{"formula": "Sn4As2Se", "sg": "P-1", "xc": "r2SCAN+rVV10", "ΔEf [eV/atom]": -0.14}
{"formula": "ScOBr", "sg": "P213", "xc": "r2SCAN+D4", "ΔEf [eV/atom]": -2.87}
{"formula": "ZnGeO2", "sg": "P212121", "xc": "r2SCAN meta-GGA", "ΔEf [eV/atom]": -1.49}
{"formula": "CoNi5Si3", "sg": "Pnma", "xc": "r2SCAN meta-GGA", "ΔEf [eV/atom]": -0.49}
{"formula": "Fe3Ga5O12", "sg": "Pm", "xc": "r2SCAN meta-GGA", "ΔEf [eV/atom]": -1.90}
{"formula": "BaNi2HfO6", "sg": "P1", "xc": "r2SCAN+U", "ΔEf [eV/atom]": -2.31}
{"formula": "Fe2VO4", "sg": "Imma", "xc": "r2SCAN+U", "ΔEf [eV/atom]": -1.94}
{"formula": "Au3SeF", "sg": "P-1", "xc": "r2SCAN+rVV10", "ΔEf [eV/atom]": -0.42}
{"formula": "CuGaO3", "sg": "C2/m", "xc": "r2SCAN meta-GGA", "ΔEf [eV/atom]": -1.25}
{"formula": "Zn2InCrS5", "sg": "P3m1", "xc": "r2SCAN+rVV10", "ΔEf [eV/atom]": -0.83}
{"formula": "AuRhGe2S6", "sg": "Pc", "xc": "r2SCAN+rVV10", "ΔEf [eV/atom]": -0.39}
{"formula": "Bi3InSe6", "sg": "P21/m", "xc": "r2SCAN+rVV10", "ΔEf [eV/atom]": -0.47}
{"formula": "RuWO5", "sg": "Cc", "xc": "r2SCAN+rVV10", "ΔEf [eV/atom]": -1.82}
{"formula": "BaCaY2S5", "sg": "P21/m", "xc": "r2SCAN meta-GGA", "ΔEf [eV/atom]": -2.42}
{"formula": "Cu3PdSbSe5", "sg": "P21", "xc": "r2SCAN+rVV10", "ΔEf [eV/atom]": -0.26}
{"formula": "LaCrMoN4", "sg": "Pnma", "xc": "r2SCAN meta-GGA", "ΔEf [eV/atom]": -0.95}